Computed values

With rev-vdW-DF2, we obtain for the reaction Rh(EtCp)(cod)* → Rh(cyclo[C(CHCH3)CHCHCHCH])(cod)* + H* on Rh(111) precovered with 7.6 O per nm² (1.57 nm² cell, cod: 1,5-cyclooctadiene) (remark: the layer has a lower arrangement that the search missed; the layer rearranges into a higher form than its reference, and a lower one may exist; the search may have missed a lower arrangement of the layer) a length of the breaking C-H bond in the transition state of 1.50 Å, an absolute value of the transition-state imaginary frequency, frozen slab of 868 cm^-1, a net Bader charge on the adsorbate in the activated complex of 0.43 e and a ZPE difference between transition state and initial state of -0.20 eV.